Simulation summary

When an ordinary Si–Si bond in the vicinity of the interface of nitrided SiO2 with (001) silicon (1.2 Å into the Si from interface 1, at a site bonded to 1 N + 3 Si) is calculated with r2SCAN (remark: one site in one model; shallow levels aren't counted), the stable charge q for E_V ≤ E_F ≤ E_C of Si is 0.00 e.